DFT results

We ran r2SCAN+rVV10 on H2 adsorbed on Cu2O(100) with 5.6 bridging OH per nm² (a model of copper's native oxide), carrying the product of O-H* + Mo(NMe2)4 → O-Mo(NMe2)3* + HNMe2 (1.43 nm² cell) and found that its d(H_ads–N_surf), shortest is 2.68 angstrom and its Bader charge of the adsorbate is 0.00 e.